Calculated properties

With rVV10, we obtain for C₅H₅ClIP (P2₁/m) (remark: doubtful) a hole mass (harmonic mean over directions) of 2.050 m_e. With mBJ, we obtain for IrAsTe (Pca21) (-2.25% uniaxial strain along [010], other dimensions held) (remark: doubtful) a hole mass (harmonic mean over directions) of 0.346 m_e. With PBEsol, we obtain for ZnSiSbP (I2₁2₁2₁) a hole mass (harmonic mean over directions) of 0.157 m_e, a shear modulus (Hill average) of 39.43 GPa, a Young's modulus (Hill average) of 99.67 GPa, a Poisson's ratio (Hill average) of 0.264 and a longitudinal speed of sound in a polycrystal of 5.219 km/s. With AK13, we obtain for Cd5Be2S6Se (R3m) a hole mass (harmonic mean over directions) of 0.745 m_e. Calculations on MgSc2S4 (R-3m) (+1.8% shear strain between [11-20] and [1-100]) with r²SCAN+D3(BJ) yield a hole mass (harmonic mean over directions) of 1.720 m_e, an energy relative to the unstrained cell of 0.412 meV/atom and a shear stress of 0.314 GPa. Calculations on Sn₂SBr₂ (R3̄m) with r²SCAN+rVV10 yield a hole mass (harmonic mean over directions) of 0.355 m_e, a shear modulus (Hill average) of 11.93 GPa, a Young's modulus (Hill average) of 30.78 GPa, an elastic constant C11 of 51.14 GPa and an elastic constant C12 of 17.16 GPa. With LAK, we obtain for baddeleyite (zirconium dioxide) (shear strain of +1.5% between the [010] and [100] directions) (remark: doubtful) a hole mass (harmonic mean over directions) of 2.575 m_e. Calculations on NiAs-type BaO (P63/mmc) with LDA (remark: doubtful) yield a hole mass (harmonic mean over directions) of 0.729 m_e.